Simulation summary

HSE predicts that a disordered solid solution of Sb0.5Bi1.5S3 [Pnma, no. 62] has an E_c(k) − E_VBM at zone-boundary k = (0, 0, 0.5) of 2.05 eV and an E_c(k ≈ (0, 0.26, 0)) − E_VBM of 2.08 eV.